ScAl3N4 (space group P3m1) (+1% biaxial strain in the (0001) plane, other dimensions held) was studied in HSE06, where its computed E_gap equals 4.25 eV.
trigonal HfPtS₃Te (space group P3m1, No. 156) was studied in SCAN, where its computed E_gap equals 0.00 eV.
Within HSE06, rhombohedral ordered KBr₀.₅I₀.₅ (space group R3̄m, No. 166) is found to have a computed E_gap of 4.80 eV.
hexagonal BaPdO₃ (space group P6₃mc, No. 186) was studied in evGW0@r2SCAN, where its computed E_gap equals 3.64 eV.
Within HSE06, Ca3S2Se (space group P-3m1) (-2.4% biaxial strain in the (10-10) plane) is found to have a computed E_gap of 2.99 eV.
Within r²SCAN, rhombohedral La₃Se₂SF₃ (space group R32, No. 155) is found to have a computed E_gap of 1.83 eV.
orthorhombic Ta₄WMoPt₂ (space group Amm2, No. 38) was studied in HSE06, where its computed E_gap equals 0.00 eV.
Within GGA-PBEsol, tetragonal MgMoPd₆ (space group P4/mmm, No. 123) is found to have a computed E_gap of 0.00 eV.